DFT results

Compound  Symmetry  Theory  Result
Nb14RhZn  Cmmm  DFT-r2SCAN  interband contribution to ε2 at 3 eV 18; interband contribution to ε2 at 5 eV 16
tetragonal Ti2NiIn  P4/mmm, tetragonal  DFT-r2SCAN  incompressibility 121 GPa
orthorhombic Ba2SiO4  Pnma, orthorhombic  r²SCAN shifted to the HSE06 gap  direct-transition absorption onset at α = 1 × 10⁴ cm⁻¹ 6.69 eV; calculated optical absorption onset relative to Eg 0.27 eV; direct-transition absorption onset at α = 10 × 10⁴ cm⁻¹ 7.01 eV; α_dir(589 nm) 0.00 per μm; ideal solar cell efficiency for a 0.5 μm thick absorber with direct absorption only 0.0 %
monoclinic CrTaMoO6  C2/c, monoclinic  r²SCAN+U  ΔEf -2.53 eV per atom
monoclinic Ba6PtP  C2/m, monoclinic  r²SCAN+rVV10  G-modulus 7.5 GPa; Young's modulus 18.7 GPa; lateral contraction ratio ν 0.25; mass density 4.21 g/cm^3; bulk modulus −V(∂P/∂V) 11.6 GPa; universal elastic anisotropy index 0.87
tetragonal PtPb3Bi  P4_2/mnm, tetragonal  r²SCAN+rVV10  shortest Pt–Pt bond length 2.80 Å; shortest Pt–Bi distance 2.82 Å; shortest Pt–Pb distance 2.94 Å
rhombohedral La6HfO12  R-3, rhombohedral  DFT-r2SCAN  net spin moment with SOC 1.98 μB per formula unit
orthorhombic Cs3Cd2Cl4F3  Imm2, orthorhombic  r²SCAN+rVV10  E(VB) − E(VB−1) 0.03 eV